DFT results

HfO2:Si (Pca2₁, Si on 3.12% of cation sites), 0 GPa, one Hf31SiO64 quasirandom supercell, spatially uniform +P to −P switching, cross-plane oxygen motion through Pbcm by HSE06 on r2SCAN+rVV10 geometries => calculated VBM–CBM gap (at the transition state) 5.7 eV
wurtzite GaN (P63mc, #186), F(N) defect, total spin moment of 0 μB in the +2 charge state and 1 μB in the +1 charge state by r2SCAN meta-GGA (remark: one charge is never the lowest (negative U)) => ΔQ (+2/+1) 3.25 amu^½ Å, largest atom displacement on changing charge state, +2/+1 0.63 Å
monoclinic ZrO2 (P21/c), Fe on Zr's site, charge +2, spin 3, about C1 symmetry, nucleus: O with 1 Fe at 1.80 Å and 2 Zr at 2.18 to 2.21 Å, 1.8 Å from the atom with the most spin by r2SCAN on HSE06 geometries => ¹⁷O quadrupole coupling constant -4.06 MHz, Voronoi atomic spin population ρ 0.184 electrons
otherwise hydrogen-terminated silicon (001)-(2×1) with one carbon atom just below the adsorption site, reaction SiH2Cl2(g) → SiH2Cl* + Cl* (dissociative adsorption) at the two atoms of one dimer (bare Si and bare Si), 2.36 nm² surface cell by r2SCAN+rVV10 (remark: not checked against measurements) => binding energy before reaction (negative if bound) -0.44 eV, overall reaction energy, from the separated reactants to the product -2.50 eV
wurtzite Al0.67Sc0.33N with 4.17% Ca and 4.17% Ti on the cation sublattice, 0 GPa, Al28Sc16Ti2Ca2N48 quasirandom supercell, single configuration, one polar domain by r2SCAN meta-GGA (remark: not checked against measurements) => piezoelectric constant e33 2.47 C/m², piezoelectric constant e31 -0.65 C/m², piezoelectric constant e15 -0.24 C/m², e31,f -2.30 C/m²
Pca2₁ Hf0.5Zr0.5O2 with 12.5% Sm on cation sites, compensated by vacancies on 3.12% of O sites, relaxed lattice parameters and positions (zero stress), one Hf14Zr14Sm4O62 SQS, no configurational averaging by r2SCAN meta-GGA (remark: not checked against measurements; the polar phase is strongly distorted) => average ion-clamped dielectric constant ε_∞ 4.76
exchange reaction HF + [TeO(OH)5]⁻ ⇌ H2O + [TeOF(OH)4]⁻ in aq. solution by ωB97M-V/SMD//B3LYP-D4 with 12 explicit outer waters (remark: not checked against measurements, and ωB97M-V/SMD's mean absolute error on binding constants is 1.8 log units) => base-10 logarithm of the equilibrium constant at 25 °C 1.7, standard reaction free energy ΔG° at 25 °C -9.9 kJ/mol
amorphous 5:1:3 indium-gallium-zinc oxide, In atom (bonded to 6 O at 2.14 to 2.27 Å), pristine structure from quench run 4 by LAK on r2SCAN geometries (remark: such values missed their lab check, which had only other elements; a learned potential made the glass) => QCC C_Q for In-115 65 MHz
2H-WS2 (P63/mmc) doped on the S site to Cl/(Cl + S) = 6.25% (2.3×10²¹ cm⁻³), layered bulk crystal, periodic neutral dopants, pristine r2SCAN+rVV10 cell, no SOC by HSE06 on r2SCAN+rVV10 geometries (remark: not checked against measurements) => electron Fermi energy (E_F − E_c) from the unperturbed host band structure at the same carrier concentration 0.273 eV, DOS(E_F) of the pristine host under equivalent rigid-band electron doping 1.5e+22 per eV per cm³
single Fe atom on freestanding 1T-SnS2 monolayer with two S vacancies at nearest sites on opposite faces by RPBE on r2SCAN+rVV10 geometries (remark: the same calculation in r2SCAN+rVV10 missed its lab check) => energy at the top of the pass-through barrier, relative to the atom far from the sheet -2.07 eV, saddle-point energy for permeation through the sheet, relative to an adatom on the pristine sheet 1.08 eV
β-Ga2O3 (C2/m, #12), C(O)-N(O), charge -1, at a 3-fold site of O, C1 but nearly Cs symmetry, atom: the defect's C, with 1 N and 3 Ga as neighbours by r2SCAN meta-GGA => on-site force constant along the stiffest axis (all other atoms fixed) 27.3 eV/Å², on-site force constant along the intermediate principal axis (all other atoms fixed) 25.0 eV/Å², self-force constant along the softest principal axis with the rest of the lattice frozen 21.3 eV/Å²
amorphous In-Zn-O with In:Zn = 1:1, O atom (bonded to 4 In and 1 Zn at 2.00 to 2.62 Å), pristine structure from quench run 3 by r2SCAN meta-GGA (remark: such values missed their lab check; a learned potential made the glass) => C_Q (e²qQ/h) of ¹⁷O 3.39 MHz, asymmetry η_Q of the quadrupole coupling tensor 0.43
gaseous tris(acetylacetonato)aluminium (Al(acac)3), Al atom (bonded to 6 O), free molecule by r2SCAN on r2SCAN+rVV10 geometries => ground-state QTAIM charge of Al 2.53 e, final-state Bader charge of Al, including the core-hole charge 3.04 e
cleavage of the Si–C bond in Si(OH)3-CH2SiH3 (model cluster for SiC or SiCO) by aqueous HF2⁻, 4 additional explicit water molecules, 1 M etchant, associative mechanism by LC-ωPBE-D3(BJ)/SMD//B3LYP-D4 (remark: this method missed its lab check) => complexation free energy at 25 °C (reactant complex minus separated reactants) 9.1 kJ/mol, Gibbs energy of activation Δ‡G for TS1 measured from the isolated reactants (formation of the Si-F bond, 25 °C) 63.4 kJ/mol, ΔG_IM relative to the sum of the isolated reactants (adduct intermediate, T = 25 °C) 38.2 kJ/mol, ΔG(25 °C) for separated reactants → TS2 (3 H transfers accompanying Si–C cleavage) 155.4 kJ/mol, relative Gibbs energy of the post-reaction complex (25 °C, separated reactants as zero) -67.8 kJ/mol
the gas-phase protolysis Rh(CH2CHCH2)(CO)2 + CH3OH → Rh(CH3O)(CO)2 + CH3CHCH2 by ωB97X-D3(BJ) => internuclear separation of the reacting Rh–C bond in the first reactant 2.17 Å, BO_Mayer(Rh–C) of the reacting bond in reactant 1 1.51, Rh partial charge in the first reactant (Hirshfeld scheme) 0.16 e, bond distance d(H–O) (reactant 2, reacting bond) 0.96 Å, H–O Mayer bond order in the second reactant (reacting bond) 0.98
Ta (Im-3m, #229), freestanding 0.5 nm thick membrane with (100) surface orientation, made, thickness of 3 atomic planes by PBEsol on rescaled r2SCAN geometries (remark: this method missed its lab check on elements' work functions) => work function Φ 3.85 eV